10^17.3 cm⁻³ Be-doped GaSb from growth at 500 °C and anion share 0.2; VASP (PBEsol with hybrid band edges); log10 of the holes per cm³: 18.16; acceptor level: 0.0101 eV; log10 of the compensating charge per cm³: 14.16; supersaturation: -0.479 eV
InNiY2 [Cmcm]; r2SCAN meta-GGA; formation energy: -0.50 eV per atom
Ge3IrTh [Cmmm]; r²SCAN+rVV10; volume: 20.0 Å³ per atom
delafossite CuO2Sm; r2SCAN meta-GGA; formation energy: -2.50 eV per atom
20 nm Si with [As] = 4.6×10²⁰ cm⁻³ on a background of [In] = 1×10¹⁸ cm⁻³ (anneal: 1200 °C, 0.035 s); r²SCAN solubility by mass action in a pair-diffusion simulation; active dopant at the surface: 16.5 10¹⁹ cm⁻³
PaRhSi3 [I4mm]; r2SCAN meta-GGA; largest atomic moment: 0.50 μB; magnetisation: 0.08 T; size of the spin polarisation at Fermi level: 30 %; lead of parallel spins over the best other order: 13 meV per magnetic atom
Ag2In3La3Pd [P-62m]; DFT (PBEsol); density: 8.21 g/cm³; states at Fermi level: 0.63 per eV per atom
Si: silicon with 1 B and 1 C added, in charge state +1, structure 2ae84d; our DFT code (PBEsol); energy from the start: -2.34 eV